First-principles data

crystal; symmetry; system; theory; remark; result
CH2OH bound to the Si-terminated (210) face of HfSi (unit cell with b < c < a); -; -; rev-vdW-DF2; -; "Bader net charge Q_ads -0.66 e; change in work function due to adsorption of one adsorbate per 1.07 nm² -0.68 eV; largest harmonic frequency of the adsorbed species 3629 cm-1"
non-crystalline HfO2 carrying 6.7 OH per nm² of surface; -; "Cl atom (in Cl3Zr; bonded to Zr; one of 2 alike) of the adsorbed product of the step O-H* + ZrCl4 → O-ZrCl3* + HCl, θ = 0.84 nm⁻²"; PBEsol ΔSCF on r²SCAN+rVV10 geometries; "not checked against measurements; one small patch, and a learned potential made the glass; the product may have lower forms"; Cl 2p3/2 XPS chemical shift referenced to the Cl atom bonded to Zr in the free ZrCl4 molecule -2.96 eV
non-crystalline Al2O3 layer over a non-crystalline InGaZnO4 underlayer; -; "O atom (bonded to 3 Al at 1.75 to 1.84 Å; 3.0 Å from the defect's centre; 2.8 Å into the amorphous Al2O3 from the interface) at an O vacancy with 2 N in place of 2 O beside it (charge +6; 0.1 Å into the amorphous Al2O3 from the interface) in a stack"; r²SCAN ΔSCF on HSE06 geometries; "atoms' shifts narrowly missed their lab check; one small model of the interface; includes a wider rearrangement of the stack; an unsure alignment; atoms move off their sites"; O 1s core-level shift with respect to the mean binding energy in the interior of a-Al2O3 without the defect 2.80 eV
H/Si(001)-(2×1) surface; -; reaction GaCH3(g) + H* → GaH(CH3)* (insertion in a surface bond) at a surface Ge atom next to Ge, lateral cell size 2.36 nm²; HSE06-D3(BJ)//r²SCAN+rVV10 with a ωB97M-V cluster correction; not checked against measurements; "E(TS) − E(adsorbed reactants) 1.18 eV; transition-state energy relative to the separated reactants 0.69 eV; activation barrier for the reverse reaction 2.03 eV"
clean β-Ga2O3 (010) surface after reconstruction; -; recoil ejection of Ga from the surface, 50° off-normal (outward) kick at a random open azimuth on the Ga atom 0.29 Å under the highest atom, 4-fold Ga-O bonded to the surface, 1.37 nm² surface cell at 0 K; r²SCAN molecular dynamics; not checked against measurements; "outward E_kin of Ga after escape (estimate for 20.55 eV recoil) 0.18 eV; outward E_kin of Ga after escape (estimate for 22.03 eV recoil) 0.91 eV; outward E_kin of Ga after escape (estimate for 24.84 eV recoil) 2.21 eV"
dissociation of adsorbed ScBr3 into adsorbed ScBr2 and Br on Al/Sc-terminated Al3Sc(111) at a preadsorbed Sc coverage of 10.3 nm⁻²; -; lateral cell area: 1.16 nm²; RPBE//rev-vdW-DF2; "an adsorbed state may be short-lived; it may split as it lands"; activation energy from the adsorbed reactant 0.47 eV
Ru substituting for Ni at the coincidence interface of NiAl(110) with Ru(0001); -; substituting on the most open Ni site, one solute atom per 0.93 nm², matched at 8:15 surface cells, rotated by 30°, Ru strained by -0.2% and -2.2%; DFT (r2SCAN); "not checked against measurements; an idealized interface, with no sites tried inside the Ru"; solute segregation energy, referenced to a substitutional site in bulk NiAl (negative values favour segregation) 0.34 eV
Aurivillius-phase SrBi2Ta2O9; Cmc21; Pt on Ta's site; hybrid DFT (HSE06); "spin-orbit coupling matters here, and is left out; less sure for a partly filled d or f shell; an unsure finite-size correction; the carriers may be the host's own; a charge may not be stable; the host's gap is unsure"; "transition level (+5/+4) above Ev 0.41 eV; transition level (+5/+4) below Ec 3.35 eV"
SiO2(101) (α-cristobalite, 4.9 single silanols/nm²); -; "band of the rock of CH3 bonded to C (the lower in wavenumber of 2 such; 4 modes per cell) at the reacting site after the step O-H* + Ru(EtCp)(dmpd) → O-Ru(dmpd)* + EtCpH (dmpd = 2,4-dimethylpentadienyl), A_cell = 1.6 nm²"; DFT (PBEsol); "not checked against measurements; the product may have lower forms; rough, from few k-points"; infrared intensity per cell, sum of the two in-plane polarizations 11 km/mol
carbon at the coincidence-lattice interface of rhodium (111) with the (0001) face of β-phase Si3N4; -; areal solute density 1/1.56 nm⁻², commensurate 25:3 surface cells, θ = 30°, ε(Si3N4) = 2%, 2%; DFT (r2SCAN); "this method missed its lab check; an idealized interface, with no sites tried inside the Si3N4; the host has moments that may be an artifact; the fracture surfaces are metastable; includes a transfer of charge that parted faces wouldn't have"; "Rice-Wang change in work of separation per solute atom, solute on the Si3N4 fracture surface (negative if embrittling) 1.18 eV; segregation-induced change in W_sep per unit area (solute staying on the Si3N4 fracture surface) 0.12 J m-2"
wurtzite GaN; P63mc; Ca on Ga's site next to P on N's site, net spin 1 μB at charge 0 and 0 μB at charge -1; DFT (r2SCAN); "the pair isn't bound at some charges; such values missed their lab check"; emission bandwidth at 0 K for electron capture by a center of charge 0 0.36 eV
CO on fluorinated bixbyite Y2O3(111) (9.3 F/nm²); -; molecular adsorption, coverage 0.52 nm⁻²; r²SCAN+rVV10; one of several forms of this termination; "slab deformation energy 0.02 eV; deformation energy of the adsorbate 0.00 eV; interaction energy of the deformed adsorbate and surface -0.41 eV; non-local van der Waals contribution to the adsorption energy -0.09 eV; change in zero-point energy upon adsorption 0.04 eV; highest adsorbate harmonic frequency 2233 cm-1"
a-InGaZnO4; -; O atom (of those within 4 Å) whose 1s level changes most at an O vacancy (charge +2); LAK ΔSCF on r²SCAN geometries; "not checked against measurements; a learned potential made the glass; some sites include a lasting rearrangement of the glass"; 1-standard-deviation spread of the O 1s XPS chemical shift over 71 sites 0.39 eV
reactant complex of the gas-phase abstraction Ti(N(CH3)2)2Cl2 + OH → Ti(CH3NCH2)(N(CH3)2)Cl2 + H2O; -; 2S+1 = 2; ωB97M-V//ωB97X-D3(BJ); not checked against measurements; ΔH(298 K) relative to separated reactants -204.1 kJ/mol
Si-N bond breaking by acid hydrolysis (H3O⁺ in water, Si3N4 cluster model SiF3-NHSi(OH)3); -; extra explicit waters: 3, etchant: 1 M, mechanism: associative; ωB97M-V/SMD//B3LYP-D4; this method missed its lab check; "electronic energy of INT3 (adduct) relative to the separated reactants -79.8 kJ/mol; electronic energy of the fourth transition state (Si–N bond breaking) with respect to the isolated reactants -51.0 kJ/mol; ΔE_elec of the product complex vs. separated reactants -99.5 kJ/mol"
Os substituting for Pd in freestanding pentagonal-structured monolayer PdSe2; -; -; hybrid DFT (HSE06); "a hybrid suits the metal reservoir poorly; not checked against measurements"; formation energy when neutral (from hcp Os and fcc Pd) 2.82 eV
near-interface O vacancy complexed with 2 H atoms at HfO2/Si(001); -; interface 1 (upper Si(001) against HfO2) + 2.7 Å into a-HfO2; TASK; "one site in one model; one charge is only metastable; the passivant doesn't stay bonded at the defect; the same calculation in HSE06 missed its lab check"; thermodynamic charge-state transition energy (+4/+2) from the top of the silicon valence band -0.32 eV
hydroxylated hexagonal-phase La2O3 (0001) (OH coverage = 10.0 nm⁻²); -; "reaction O-H* + O-Ta(NMe2)4* → (O)2Ta(NMe2)3* + HNMe2 (later ligand exchange; following O-H* + Ta(NMe2)5 → O-Ta(NMe2)4* + HNMe2; the grafted Ta is bonded to one O of the surface), lateral cell area of 1.20 nm²"; r²SCAN+rVV10; -; "ΔE_ZPE of activation 0.00 eV; zero-point energy correction to the reaction energy to the separated products 0.08 eV"
HfZrO4; Pc; N on O's site next to Si on Hf's site, polar orthorhombic phase, Hf and Zr in alternate (001) planes, charge 0, spin 1/2, on the O site with 2 Hf and 1 Zr at a mean 2.11 Å, about C1 symmetry, nucleus: Hf with 6 O at 2.10 to 2.22 Å and 1 N at 2.25 Å, 2.25 Å from the atom with the most spin; PBEsol on HSE06 geometries; "this charge is never the stable one; the isotropic part lacks core polarization"; "Hf-177 isotropic HFCC -16.3 MHz; dipolar ¹⁷⁷Hf hyperfine coupling constant T (A∥ = a_iso + 2T) -0.45 MHz"
Sn4Ni3; C2/m, #12; -; DFT (r2SCAN); not checked against measurements; "Ni s contribution to the projected density of states at the Fermi level 2 %; Ni p contribution to the projected density of states at the Fermi level 3 %; Ni d contribution to the projected density of states at the Fermi level 43 %; Sn s contribution to the projected density of states at the Fermi level 8 %; Sn p contribution to the projected density of states at the Fermi level 43 %; Sn d contribution to the projected density of states at the Fermi level 1 %"
the first transition state in the aqueous cleavage of the Sn-N bond of Sn(OH)3-NHSn(OH)3 (a cluster model of the oxidised surface of a nitride of Sn) by F⁻; -; "3 further explicit waters, etchant at 1 mol/L, a path on which the metal first binds the new group; at this point: Sn-F forms and H transfer"; ωB97M-V/SMD//B3LYP-D4; -; "WBI(Sn–N_leaving) 0.48; intrinsic atomic orbital (IAO) charge on the Sn center 1.92 e; leaving N atom charge (IAO) -0.95 e; Wiberg index of the developing Sn···F bond 0.06"
clean TiN(100) surface; -; "N atom (in C2H6N; bonded to 2 C, and to Ti of the surface) of the adsorbed product of the step Sn(NMe2)4 → Sn(NMe2)3* + NMe2*, θ = 0.86 nm⁻²"; r²SCAN ΔSCF on r²SCAN+rVV10 geometries; "not checked against measurements; the product may have lower forms; the hole is probably overscreened in this small cell"; "Fermi-referenced nitrogen 1s binding energy plus the adsorbate-free surface's work function, minus the 1s binding energy of nitrogen bonded to 2 C and Sn in gaseous Sn(NMe2)4 -2.72 eV; final-state (screening) part of the N 1s shift (relative to N bonded to 2 C and Sn in gaseous Sn(NMe2)4, after adding the adsorbate-free surface's work function) -2.00 eV"
bare (110)-oriented Mo; -; "band of the symmetric Mo-C stretch of C bonded to two C and two Mo (mixed with the symmetric Mo-C stretch of CH bonded to two C and two Mo; skeletal bend at CH bonded to two C and two Mo; one mode per cell) at the reacting site after the step C5H5* → C5H4* + H* (earlier: Cp is adsorbed alone), A_cell = 1.1 nm²"; r²SCAN+rVV10; "not checked against measurements; the product may have lower forms"; IIR per cell (E ⊥ surface) 0.5 km/mol
Si–F bond scission via acid hydrolysis with H3O⁺(aq) in the post-halogen-etch silicon model cluster Si(SiH3)3–F; -; extra explicit H2O: 6, etchant: 1 mol/L, pathway: direct, no adduct; r²SCAN-D4/SMD//B3LYP-D4; "this method missed its lab check; probably too high, as the hydronium must stay beside the bond"; "free energy of activation ΔG_act (25 °C, max. rise from reactants or any prior minimum) 58.7 kJ/mol; common logarithm of the transition-state theory (TST) rate per bond per second in 1 molar etchant at 25 °C 2.5"
gaseous CoCp(SMe2); -; name: (cyclopentadienyl)(dimethyl sulfide)cobalt; binary-encounter-Bethe (BEB) theory on Hartree-Fock orbitals with an ωB97M-V threshold; not checked against measurements; "total electron-impact ionization cross section Q_ion(50 eV) 22.0 Å²; total electron-impact ionization cross section Q_ion(70 eV) 23.6 Å²; total electron-impact ionization cross section Q_ion(100 eV) 23.3 Å²; total electron-impact ionization cross section Q_ion(200 eV) 19.1 Å²; total electron-impact ionization cross section Q_ion(500 eV) 11.6 Å²; total electron-impact ionization cross section Q_ion(1000 eV) 7.18 Å²"
4H-SiC; -; Ti-for-Si substitution next to a Si-on-C antisite defect, 4H, charge +1, S = 1/2, quasi-cubic C and Si sites, approx. C_3v symmetry; PBEsol on HSE06 geometries; -; "spin population summed over all C atoms 0.39 electrons; spin population summed over all Si atoms 0.45 electrons; spin population summed over all Ti atoms 0.16 electrons"
gas-phase dissociative electron attachment e⁻ + Pt(CO)3(CNMe) → Pt(CO)2(CNMe)⁻ + CO; -; CNMe: methyl isocyanide; ωB97M-V//ωB97X-D3(BJ); not checked against measurements; thermochemical reaction threshold ΔE(0 K) -0.06 eV
the gas-phase ligand exchange Mo(CH2CHCH2)Cp(CO)2 + Al(CH3)2Cl → MoCpCl(CO)2 + Al(CH2CHCH2)(CH3)2; -; -; transition-state theory with Eckart tunneling on PW6B95-D3(BJ)//ωB97X-D3(BJ); "not checked against measurements; one step's saddle wasn't found in DFT"; "log10 rate constant (cm3 molecule-1 s-1, 100 °C, high-P limit) -32.4; log10 rate constant (cm3 molecule-1 s-1, 200 °C, high-P limit) -27.2; log10 rate constant (cm3 molecule-1 s-1, 300 °C, high-P limit) -24.2; log10 rate constant (cm3 molecule-1 s-1, 400 °C, high-P limit) -22.6"
adsorbate-free Ru (0001) facet; -; "surface Ru atom (bonded to 9 Ru, and to 2 C of the adsorbate; 0.1 Å above the adsorbate-free surface's top heavy atom; one of 2 alike) beside the adsorbed product of the step Ru(EtCp)2 → Ru(EtCp)* + EtCp*, θ = 0.99 nm⁻²"; RPBE ΔSCF on r²SCAN+rVV10 geometries; "its lab check passed, but had no case like this; the product may have lower forms"; "Ru 3d5/2 BE (vs. EF, one-point calibration to experiment) 279.70 eV; Ru 3d5/2 relative binding energy (substrate line set to zero) -0.30 eV"
single interstitial B atom in a-WSi2; -; initially placed in the largest voids and relaxed, averaged over sites; PBEsol on r²SCAN geometries; "not checked against measurements; a learned potential made the glass"; dissolution energy relative to bulk B 0.32 eV
reaction of SiF4 with (CH3)2NNH2 to form SiF3NHN(CH3)2 and HF in the gas phase; -; -; ωB97X-D3(BJ); -; "distance between the newly bonded Si and N atoms in the first product 1.67 Å; Mayer bond order of the new Si-N bond in the first product 1.27; first product's Hirshfeld charge on silicon 0.60 e; d(H–F) of the new bond in the second product 0.93 Å; H–F Mayer bond order in the second product (new bond) 0.97"
Sn-doped GaSb (F-43m, 5.5×10²⁰ cm⁻³, 3.12% of Sb sites substituted); -; periodic doping, neutral charge state, lattice vectors held at pristine r2SCAN+rVV10 values, SOC off; LAK on r²SCAN geometries; the same calculation in HSE06 missed its lab check; "increase in the optical gap ΔEg,opt (undoped host, rigid bands, equal hole density) 0.471 eV; conductivity effective mass of the undoped host with the same number of holes in the rigid-band model 0.325 m_0; unscreened plasma energy of the undoped host in the rigid-band approximation at the same hole concentration 1.53 eV"